Computed values

C2H8FN4O4P (Cc), -0.5% [001] uniaxial strain by r2SCAN+rVV10 (remark: doubtful) => electron effective mass 3.32 m_e
LaScO2Se (Cmcm), +2.4% [100] uniaxial strain by mBJ => calculated band gap 2.81 eV
GaBiTe2 (P-1) by r2SCAN => formation energy -0.11 eV/atom
Ru4AuGa5 (P4/mmm) by PET-MAD-S 1.6 (machine-learned potential) => bulk modulus 167 GPa
Bi2SbS4 (Imma) by PBEsol => lowest optical phonon at the zone centre (negative if imaginary) -102.4 cm⁻¹
terbium oxyselenide (Tb2O2Se) (I4/mmm) by r2SCAN => magnetic moment 2.40 μB/atom
RbInI4O12 (C2), +0.5% isotropic strain within the (001) plane by r2SCAN => energy relative to the unstrained cell 0.010 meV/atom, mean in-plane stress, positive in tension 0.249 GPa
NiLu2S4 (Fd-3m) by HSE06 (remark: not the ground state) => magnetic moment 0.29 μB/atom